Simulation summary

| compound | symmetry | system | method | remark | result |
|---|---|---|---|---|---|
| Y$_3$CoTe(110) surface | P2$_1$/m | 10.4 Å thick | GGA-PBEsol | - | surface energy 1.2 J/m² |
| Cs$_2$BrClF$_2$ | I4mm | neutral Cs vacancy (site 1 of 2), 30-atom simulation cell | r²SCAN | - | computed largest spacing between adjacent energy levels near the Fermi level 3.310 eV; computed electronic gap between occupied and empty levels 0.000 eV |
| Ag$_6$InSb | P4/mmm | - | rVV10 | - | DOS within ~0.4 eV of E$_F$ 0.282 states/eV per atom |
| CaPd4P2 | P42/mnm | (001) surface, 7.4 Å film | HISS | - | DOS within ~0.2 eV of E$_F$ 0.549 states/eV per atom |
| HfZr$_2$TiS$_8$ | P$\bar{3}$m1 | O-on-S substitution (site 1 of 4), 1 of 24 replaced | r2SCAN+D3(BJ)-ATM | - | computed largest spacing between adjacent energy levels near the Fermi level 0.722 eV; computed electronic gap between occupied and empty levels 0.722 eV |
| Zr$_2$TiGe$_2$(100) surface | P4/mbm | 10.4 Å thick | HSE06 | - | computed band gap 0.0 eV |
| Cd3ZnSTe3 | Amm2 | - | Stillinger-Weber (force field) | - | Hill shear modulus 22.20 GPa; VRH Young's modulus 58.05 GPa; Voigt-Reuss-Hill Poisson ratio ν$_{VRH}$ 0.307; longitudinal acoustic velocity (polycrystalline average) 3.751 km s⁻¹; S-wave velocity of the polycrystalline material 1.978 km s⁻¹; elastic Debye temperature θ$_D$ 212.1 K |
| CaAuAgIn | F$\bar{4}$3m | - | LDA | doubtful: it includes the strain energy of another functional's geometry | ΔH$_f$ -0.5 eV/atom |
| Ti$_6$C$_2$N | P4$_2$/mnm | - | GGA-PBEsol | - | DOS within ~0.4 eV of E$_F$ 0.609 states/eV per atom; Hill shear modulus 120.8 GPa; VRH Young's modulus 302.8 GPa; stiffness matrix element C11 334.7 GPa; stiffness matrix element C12 156.9 GPa; stiffness matrix element C13 111.9 GPa |
| NiCuZnAl | P4mm | - | BLYP | - | DOS within ~0.4 eV of E$_F$ 0.336 states/eV per atom |
| BaAs$_3$ | P2$_1$/c | - | GGA-PBEsol | - | V/N 28 Å³ per atom |
| SnZnSeTe | - | free-standing 2D crystal | HSE06 | - | computed largest spacing between adjacent energy levels near the Fermi level 2.033 eV; computed electronic gap between occupied and empty levels 2.033 eV |